According to r2SCAN+rVV10, a C atom (bonded to 3 H and C) of intact adsorbed EtOH on bare Si(111), with adatoms and rest atoms (2×2) (at a coverage of 0.65/nm²) (remark: the real surface's full reconstruction is left out) has a bond length C-H of 1.09 Å, a bond length C-C of 1.50 Å and a height above the adsorbate-free surface's top heavy atom of 2.7 Å.
At the r2SCAN+rVV10 level, a C atom (bonded to H and 2 O) of intact adsorbed HCOOH on aminated (001) surface of monoclinic HfO2 with 3.8 bridging NH2 and 3.8 bridging OH groups per nm² (at a coverage of 0.95/nm²) (remark: the surface is metastable, as it has a lower form; at best metastable, as a reacted form is lower) shows a bond length C-H of 1.09 Å, a shortest bond length C-O of 1.22 Å, a longest bond length C-O of 1.30 Å and a height above the adsorbate-free surface's top heavy atom of 1.8 Å.